Crystal	Space group	System	Method	Remark	Result
Ba4 F1 Mn2 O11 Sb1 Ta1	Cmc2₁, no. 36	(010) face	r2SCAN	-	surface energy 0.9 J/m²
Al1 Fe1 N2 Sr1 Ti1	P2₁/m, no. 11	-	PBEsol	the magnetic order is undecided	largest atomic moment 1.52 μB; magnetisation 0.00 T; size of the spin polarisation at Fermi level 0.00 %; lead of parallel spins over the best other order -4 meV per magnetic atom
K2FeTe2	Ibam	-	r2SCAN	-	volume 35 Å³ per atom
CaMgCoSnS4	Pm	-	r2SCAN	-	largest atomic moment 2.31 μB; magnetisation 0.00 T; lead of parallel spins over the best other order -85 meV per magnetic atom
Sc2 Sr2 Te5	Immm, no. 71	-	r2SCAN	-	volume 32 Å³ per atom
Na1 O12 Ru3 Sr4	P2₁/c, no. 14	-	r2SCAN	-	density 5.73 g/cm³; energy above competing phases 30 meV/atom; cohesive energy 5.13 eV/atom
Bi1 Ga1 O3	Cmcm, no. 63	-	HSE06	-	calculated least direct gap 3.78 eV
Hf2 Pt1 S5	C2/m, no. 12	-	r2SCAN+rVV10	-	calculated band gap 1.0 eV
Au2 O3 Ru1	P3̄1m, no. 162	-	r2SCAN	-	formation energy -0.5 eV per atom
AgCuSF6	P1	-	r2SCAN+rVV10	-	largest atomic moment 0.77 μB; magnetisation 0.02 T; size of the spin polarisation at Fermi level 64 %; lead of parallel spins over the best other order -22 meV per magnetic atom
Cr1 Ge1 Nb1	P4/nmm, no. 129	-	r2SCAN	-	shear modulus 74 GPa; Young's modulus 192 GPa
As4 Ba2 Cd1 Fe3	P4/nmm, no. 129	-	PBEsol	-	net magnetic moment 0.0 μB per atom